Calculated properties

- orthorhombic AsGePZn (I212121): HSE06 magnetic moment 0.00 μB/atom
- BaSi2-type strontium digermanide: r2SCAN magnetic moment 0.00 μB/atom